First-principles data

crystal & space group & case & functional & remark & result \\
\hline
rhombohedral La2NS & No. 166 & - & PBEsol & - & calculated density 6.38 g/cm3; formation energy with respect to competing phases 2 meV atom⁻¹; density of states at the Fermi energy 0.39 per eV per atom \\
triclinic Hf5O9S & No. 2 & - & r²SCAN & - & E_form -3.55 eV/atom \\
tetragonal NaBaHfSbO6 & No. 129 & - & HSE06 (on a learned potential's structures, which DFT didn't relax again where its forces were small, with any size correction from that potential's own relaxations, and in HSE06's lattice) & - & copper interstitial migration energy along the most favorable pathway (HSE06) 1.42 eV \\
monoclinic Li4ZnGe2TeSe6 & No. 9 & - & r²SCAN+rVV10 & - & mean atomic volume 24.0 Å3/atom \\
orthorhombic Ta8CuAu3 & No. 47 & compare: mixture & PBEsol against the same mixture relaxed again & - & formation energy with respect to competing phases (PBEsol) 28 meV atom⁻¹ \\
triclinic Ag4Zn7Al4SnTe16 & No. 1 & no spin & HSEsol & - & mean atomic volume 29.4 Å3/atom \\
Rb3VSe4 & I-43m & - & r²SCAN & - & calculated density 3.69 g/cm3; formation energy with respect to competing phases 63 meV atom⁻¹; crystal binding energy relative to isolated atoms 3.35 eV/atom \\
trigonal CaZr2N3 & No. 164 & - & r²SCAN & - & E_form -1.84 eV/atom \\
rhombohedral Ca3Hf5Zr2N10 & No. 166 & (0001) face & r²SCAN & - & WF 3.19 eV \\
trigonal Ta2Ag2Al2C & No. 164 & - & r²SCAN & - & calculated density 9.87 g/cm3; crystal binding energy relative to isolated atoms 5.55 eV/atom; density of states at the Fermi energy 0.17 per eV per atom \\
monoclinic Ba2BiV3O11 & No. 14 & - & HSE06 & - & theoretical electronic band gap 4.38 eV \\
rhombohedral AgBiS2 (silver bismuth sulphide) & No. 166 & - & DD-RSH-CAM with spin-orbit coupling & - & theoretical excess of the smallest direct bandgap over the fundamental bandgap at the DD-RSH-CAM level 0.62 eV \\
tetragonal TlGdW2O8 & No. 82 & (118) face & r²SCAN & perhaps lowered by a distortion & γ_surf 0.38 J/m² \\
tetragonal CoNi2Zn & No. 123 & - & r²SCAN & - & largest atomic magnetic moment 2.04 μ_B; saturation magnetic polarisation J_s 0.72 T; magnitude of the spin polarisation of the Fermi-level density of states 37 %; ferromagnetic stabilization energy relative to the lowest competing magnetic order 36 meV per magnetic atom \\
orthorhombic PdPtB & No. 19 & (110) face & RPBE & - & E_ads(H) from RPBE -0.34 eV \\
tetragonal Ta4WC5 & No. 87 & point defect H_i & r²SCAN & - & E_bind (single H interstitial) -1.80 eV; relaxation volume of one H interstitial 6.7 Å³; H-induced change in net cell magnetic moment (one atom added) 0.00 μ_B \\